Computed values

Q: What does r2SCAN+rVV10 give for the band of the scissor of BH2 bonded to Si (one mode per cell) at the reacting site after the step BH3(g) → BH2* + H* (at two bonded surface atoms (bare Si and bare Si)) on H/Si(110) (H-capped everywhere but the reacting site) (cell area 1.3 nm²) (remark: not checked against measurements; this method's intensities are noisy on Si and Ge, and weak ones by twofold or more; the product may have lower forms)?
A: The absolute IR intensity A per cell (E-field perpendicular to the surface) is 11 km/mol.

Task: estimate the rev-vdW-DF2 result for the band of the antisymmetric Si-O stretch of O bonded to two Si (the highest in wavenumber of 3 such; one mode per cell) on SiO2 (amorphous, surface OSiMe3: 2.1 nm⁻², surface OH: 2.1 nm⁻²) (cell area 1.5 nm²) (remark: not checked against measurements; one small patch, and a learned potential made the glass).
Answer: absolute IR intensity A per cell (E-field perpendicular to the surface) 300 km/mol